compound  system  functional  remark  thermodynamically stable charge state with E_F at the valence band maximum of amorphous HfO2 [e]  most stable charge state when E_F lies at the CBM of a-HfO2 [e]
an O vacancy with Mg in place of Hf beside it near the interface of amorphous HfO2 on amorphous SiO2  1.2 Å into the amorphous HfO2 from interface 1  HISS  one site in one model; shallow levels aren't counted; a nearby site is lower; a lower state of another sort isn't counted  1  -2